Computed values

Q: What does AM05 give for cesium orthoarsenate (Cs3AsO4) (#44) (remark: doubtful: it includes the strain energy of another functional's geometry)?
A: The formation enthalpy is -1.68 eV atom⁻¹.
When Cs3AsO4 (phase not stated) is measured, the formation enthalpy is -1668.5 kJ/mol (298.15 K).

Q: What does r2SCAN meta-GGA give for La2Lu2SiGeO (#65)?
A: The average DOS within approximately ±0.4 eV of the Fermi level is 0.686 states/eV per atom and the ΔE relative to the I4mm configuration is 0.241 meV per atom.

Q: What does DFT (PBEsol) give for CuZnS2 (#156)?
A: The formation enthalpy is -0.47 eV atom⁻¹.

Task: estimate the r2SCAN meta-GGA result for tantalum metal (Ta) (#227).
Answer: computed energy gap 0.00 eV
Experiment gives Ta (Im-3m) a band gap of 0 eV (a metal, no gap).